First-principles data

| formula | space group | method | remark | result |
|---|---|---|---|---|
| Al2Ga2Sb3As | Fmm2 | DFT (PBEsol) | without LO-TO splitting | highest-frequency Γ mode without LO–TO splitting 338 cm^-1 |
| Ta6C2N | P312 | r2SCAN meta-GGA | - | average DOS within approximately ±0.2 eV of the Fermi level 0.299 states/eV per atom |